Computed values

AlCo₃V₂ (Cmmm, No. 65) by r²SCAN => net magnetic moment μ 0.67 μB/atom
Ba2Cu4SnSb3 (P-4m2) by r²SCAN => mean interband ε″ (800–2500 nm) 24
La2PdCu (Amm2) by r²SCAN => unscreened intraband plasma energy 3.90 eV, unscreened plasma energy (minimum over polarisation directions) 3.46 eV, lowest plasmon energy ħω_pl 11.09 eV, plasmonic quality factor −ε1/ε2 at 633 nm 0.27, absorptance averaged over the solar spectrum in the opaque limit 41 %, T_vis of a 10 nm film 36 %
FeCs₃O₃ (P2₁/c, No. 14) by HSE06 => calculated band-gap energy 3.53 eV
MnFr₂F₄ (I4/mmm, No. 139) by r²SCAN+U => me* in the ab plane 0.38 mₑ, electron m* (∥ c) 0.37 mₑ
SnIn₂BiSe₄ (P2/m, No. 10) by r²SCAN+rVV10 => EFG tensor eigenvalue Vzz for Bi -1.59 ×10²¹ V/m², asymmetry parameter of the electric field gradient at Bi 0.77, magnitude of the Bi quadrupole coupling constant 16.2 MHz, frequency of the uppermost Bi NQR line 2.57 MHz
Ga₄ZnPt₃Sr₂ (P4̄m2, No. 115) by r²SCAN => reflectance at a wavelength of 450 nm 61 %, reflectance at a wavelength of 550 nm 62 %, reflectance at a wavelength of 633 nm 65 %, reflectance at a wavelength of 650 nm 65 %
IrGe₂ (Pnnm, No. 58) by r²SCAN => ε″ (interband, 3 eV) 13, ε″ (interband, 5 eV) 15